First-principles data

Task: estimate the r2SCAN+rVV10 result for Pr3SiS2 (1 0 3) in Immm.
Answer: surface energy 0.8 J m-2

Q: What does r²SCAN give for GdMg2Rh (1 3 0) in Cmcm?
A: The surface energy is 1.0 J m-2.

Q: What does r2SCAN+rVV10 give for SbF5 (3 1 0) in C2/c?
A: The surface energy is 0.2 J m-2.

Q: What does r²SCAN give for the (211) surface of ScPt7 in Fm-3m?
A: The surface energy is 1.9 J m-2.

Q: What does r2SCAN+rVV10 give for Sr3La(CN2)2F5 (1 0 0) in P1?
A: The surface energy is 0.5 J m-2.

Q: What does r²SCAN give for FeCo14Ge (1 0 0) in P4/mmm?
A: The surface energy is 2.3 J m-2.

Q: What does r2SCAN+rVV10 give for TbGaI (0001) in P-3m1?
A: The surface energy is 0.1 J m-2.

Task: estimate the r²SCAN result for LiPd2Tl (1 0 1) in I4/mmm.
Answer: surface energy 1.0 J m-2